Simulation summary

(10-1)-oriented GdIn7Se19S surface [P2_1, No. 4] by r2SCAN+rVV10 => γ_surf 0.18 J/m2